Simulation summary

Al(CH3CH(CH2)CH3)2(hfac) adsorbed on Al-terminated θ-CuAl2(001), hfac: hexafluoroacetylacetonate by detailed balance with unit sticking on r2SCAN+rVV10//rev-vdW-DF2 (remark: the same calculation in rev-vdW-DF2 missed its lab check on binding energies) → base-10 logarithm of the desorption rate constant in s⁻¹ at 200 °C -8.7, base-10 logarithm of the desorption rate constant in s⁻¹ at 300 °C -3.6, base-10 logarithm of the desorption rate constant in s⁻¹ at 400 °C -0.1
polar orthorhombic (Pca21) ZrO2 with Sr on 3.12% of the cation sites and compensating vacancies on 1.56% of the O sites, stress-free, one quasi-random Zr31SrO63 cell by LDA (remark: not checked against measurements) → tr(ε_∞)/3 5.43